{"compound": "ferroelectric KH2PO4", "method": "r2SCAN meta-GGA", "electronic permittivity by r2SCAN": 2.28, "observed": "KH2PO4 (I-42d): electronic permittivity = 2.16 (single crystal, at 500 nm, along c, square of index near 500 nm, not long-wavelength limit)"}
{"compound": "CsAgF6 (cesium silver fluoride)", "space_group": "R-3, no. 148", "method": "r2SCAN meta-GGA", "electronic permittivity by r2SCAN": 2.83}
{"compound": "ZrSnN2", "space_group": "R3m", "method": "r2SCAN meta-GGA", "electronic permittivity by r2SCAN": 9.72}
{"compound": "LaAs2 (lanthanum arsenide)", "space_group": "Cc, no. 9", "method": "r2SCAN meta-GGA", "electronic permittivity by r2SCAN": 16.40}
{"compound": "RbPH2S4", "space_group": "Fdd2, no. 43", "method": "r2SCAN meta-GGA", "electronic permittivity by r2SCAN": 3.34}
{"compound": "RbCuS", "space_group": "Cmcm", "method": "r2SCAN meta-GGA", "electronic permittivity by r2SCAN": 4.05}
{"compound": "MgGa2Ge2O8", "space_group": "Cmce, no. 64", "method": "r2SCAN meta-GGA", "electronic permittivity by r2SCAN": 3.58}
{"compound": "Y2MgSe4", "space_group": "Fd-3m", "method": "r2SCAN meta-GGA", "electronic permittivity by r2SCAN": 5.60}
{"compound": "TlBe2(BO3)F2", "space_group": "R32, no. 155", "method": "r2SCAN meta-GGA", "electronic permittivity by r2SCAN": 2.67}
{"compound": "K3NaS3Cl2", "space_group": "Pmn21", "method": "r2SCAN meta-GGA", "electronic permittivity by r2SCAN": 3.00}
{"compound": "WMo2Se4S2", "space_group": "P3m1, no. 156", "method": "r2SCAN meta-GGA", "electronic permittivity by r2SCAN": 12.12}
{"compound": "matlockite-type PbBrF", "method": "r2SCAN meta-GGA", "electronic permittivity by r2SCAN": 4.92}